Simulation summary

We ran RPBE on rescaled r²SCAN geometries on a free-standing 0.41 nm diameter [001] nanowire of HfSi2 [Cmcm] (3 atoms per repeat, as HfSi2) (remark: functionals differ widely on its moments; another spin state competes) and found that its maximum magnetic moment per atomic site is 0.25 Bohr magnetons, its minimum local magnetic moment (negative if antiparallel to the largest) is 0.00 Bohr magnetons and its summed site magnetic moments Σm_i per 3-atom cell is 0.27 Bohr magnetons.

We ran RPBE on rescaled r²SCAN geometries on a freestanding (112) thin film (t = 0.66 nm) of NbP [I4_1md, #109] (6-atomic-layer slab, asymmetric termination, ordered F adsorption on the Nb-terminated top side at a coverage of 3.4 × 10¹⁴ atoms/cm²) (remark: functionals differ widely on its moments) and found that its maximum magnetic moment per atomic site is 0.16 Bohr magnetons, its minimum local magnetic moment (negative if antiparallel to the largest) is -0.01 Bohr magnetons and its summed site magnetic moments Σm_i per 13-atom cell is 0.21 Bohr magnetons.

When a free-standing 1.33 nm diameter [110] nanowire of Al3Ti [I4/mmm] (D022 structure, 48 atoms per repeat, as Al36Ti12) is calculated with PBEsol on rescaled r²SCAN geometries, the maximum magnetic moment per atomic site is 0.89 Bohr magnetons, the minimum local magnetic moment (negative if antiparallel to the largest) is -0.53 Bohr magnetons and the summed site magnetic moments Σm_i per 48-atom cell is 1.63 Bohr magnetons.

When an isolated [100] wire in vacuum, 0.99 nm in diameter, of TaN [Fm-3m, #225] (modeled as a periodic Ta16N16 cell of 32 atoms) is calculated with PBEsol on rescaled r²SCAN geometries (remark: functionals differ widely on its moments), the maximum magnetic moment per atomic site is 0.00 Bohr magnetons.

When an isolated [10-10] wire in vacuum, 0.48 nm in diameter, of Re [P6_3/mmc, #194] (6 atoms per unit cell) is calculated with r²SCAN (remark: magnetic here, unlike the bulk, perhaps spuriously; functionals differ widely on its moments; another spin state competes; another spin state is nearly tied, and may conduct very differently), the maximum magnetic moment per atomic site is 0.10 Bohr magnetons, the minimum local magnetic moment (negative if antiparallel to the largest) is 0.04 Bohr magnetons and the summed site magnetic moments Σm_i per 6-atom cell is 0.48 Bohr magnetons.

We ran r²SCAN on cleavage fracture on a (111) plane decorated with Mn_Cu substitutional defects in Cu [Fm-3m, #225] (Mn areal density 18.09 nm⁻², i.e. 1 per 2D primitive cell, uncharged cell, interlayer spacing 2.06 Å at the cut) and found that its largest site magnetic moment with the two halves pulled rigidly apart by 0.25 Å is 3.37 Bohr magnetons, its largest site magnetic moment with the two halves pulled rigidly apart by 0.45 Å is 3.42 Bohr magnetons, its largest site magnetic moment with the two halves pulled rigidly apart by 0.5 Å is 3.42 Bohr magnetons, its largest site magnetic moment with the two halves pulled rigidly apart by 0.65 Å is 3.45 Bohr magnetons, its largest site magnetic moment with the two halves pulled rigidly apart by 0.9 Å is 3.47 Bohr magnetons and its largest site magnetic moment with the two halves pulled rigidly apart by 1.4 Å is 3.51 Bohr magnetons.

When an isolated [110] wire in vacuum, 1.36 nm in diameter, of Al3Zr [I4/mmm, #139] (D0₂₃ structure, 48 atoms per repeat unit, composition Al36Zr12) is calculated with PBEsol on rescaled r²SCAN geometries (remark: functionals differ widely on its moments; its moments gain little, and may vanish with more k-points), the maximum magnetic moment per atomic site is 0.00 Bohr magnetons.

When a free-standing 0.46 nm diameter [110] nanowire of Ni [Fm-3m] (4 atoms per repeat) is calculated with r²SCAN on rescaled PBEsol geometries, the maximum magnetic moment per atomic site is 0.88 Bohr magnetons, the minimum local magnetic moment (negative if antiparallel to the largest) is 0.85 Bohr magnetons and the summed site magnetic moments Σm_i per 4-atom cell is 3.46 Bohr magnetons.

We ran r²SCAN on an isolated [100] wire in vacuum, 0.47 nm in diameter, of OsSi [Pm-3m, #221] (modeled as a periodic Os2Si2 cell of 4 atoms) (remark: magnetic here, unlike the bulk, perhaps spuriously; another spin state competes) and found that its maximum magnetic moment per atomic site is 0.09 Bohr magnetons, its minimum local magnetic moment (negative if antiparallel to the largest) is 0.08 Bohr magnetons and its summed site magnetic moments Σm_i per 4-atom cell is 0.34 Bohr magnetons.

We ran r²SCAN on a freestanding (10-10) thin film (t = 0.71 nm) of Ta2N [P-3m1, #164] (8-layer slab, Ta-terminated on both sides, outermost Ta–Ta interlayer spacing 0.89 Å before relaxation) (remark: magnetic here, unlike the bulk, perhaps spuriously; functionals differ widely on its moments) and found that its maximum magnetic moment per atomic site is 0.18 Bohr magnetons, its minimum local magnetic moment (negative if antiparallel to the largest) is 0.00 Bohr magnetons and its summed site magnetic moments Σm_i per 8-atom cell is 0.38 Bohr magnetons.

We ran RPBE on rescaled r²SCAN geometries on a freestanding (101) thin film (t = 3.09 nm) of Os2Al3 [I4/mmm, #139] (51-layer slab, Al-terminated on both sides, outermost Al–Al interlayer spacing 0.59 Å before relaxation) (remark: functionals differ widely on its moments) and found that its maximum magnetic moment per atomic site is 0.19 Bohr magnetons, its minimum local magnetic moment (negative if antiparallel to the largest) is 0.00 Bohr magnetons and its summed site magnetic moments Σm_i per 51-atom cell is 0.48 Bohr magnetons.

When an isolated [100] wire in vacuum, 0.45 nm in diameter, of ZrN [Fm-3m, #225] (modeled as a periodic Zr3N3 cell of 6 atoms) is calculated with r²SCAN (remark: magnetic here, unlike the bulk, perhaps spuriously; another spin state competes), the maximum magnetic moment per atomic site is 0.07 Bohr magnetons, the minimum local magnetic moment (negative if antiparallel to the largest) is -0.01 Bohr magnetons and the summed site magnetic moments Σm_i per 6-atom cell is 0.16 Bohr magnetons.

We ran PBEsol on rescaled r²SCAN geometries on a freestanding (112) thin film (t = 0.68 nm) of NbAs [I4_1md, #109] (6-atomic-layer slab, asymmetric termination, ordered Cl adsorption on the Nb-terminated top side at a coverage of 3.2 × 10¹⁴ atoms/cm²) (remark: functionals differ widely on its moments) and found that its maximum magnetic moment per atomic site is 0.31 Bohr magnetons, its minimum local magnetic moment (negative if antiparallel to the largest) is -0.01 Bohr magnetons and its summed site magnetic moments Σm_i per 13-atom cell is 0.57 Bohr magnetons.